First-principles data

| Crystal | Symmetry | Method | Computed absorption onset relative to the band gap [eV] | Direct absorption edge (α = 10 μm⁻¹) [eV] | Optical absorption coefficient for vertical transitions at a wavelength of 589 nm [per μm] | Ideal solar cell efficiency for a 0.5 μm thick absorber with direct absorption only [%] |
|---|---|---|---|---|---|---|
| K2Hg3Ge2S8 | C2 | r²SCAN+rVV10 shifted to the HSE06 gap | 0.91 | 3.63 | 0.00 | 1.9 |